First-principles data

- a-SiO2 slab with 4.1 surface OH per nm², reaction O-H* + Hf(MeCp)2Me(OMe) → O-Hf(MeCp)2(OMe)* + CH4 (Hf(MeCp)2Me(OMe) = methoxo(methyl)bis(methylcyclopentadienyl)hafnium), 1.45 nm² supercell, gas pressure 10 Pa: transition-state theory on optB88-vdW//r2SCAN+rVV10 (remark: r2SCAN+rVV10 missed its lab check on sticking probabilities; a lower path may exist; one patch of a glass that a learned potential made; the reference surface relaxed to a lower form; the slab has a lower form; with estimated vibrations) log10 of the net rate per site in s⁻¹, ignoring competing reactions (150 °C) 3.7, log10 of the net rate per site in s⁻¹, ignoring competing reactions (250 °C) 4.1, log10 of the net rate per site in s⁻¹, ignoring competing reactions (350 °C) 4.0, log10 of the net rate per site in s⁻¹, ignoring competing reactions (450 °C) 3.5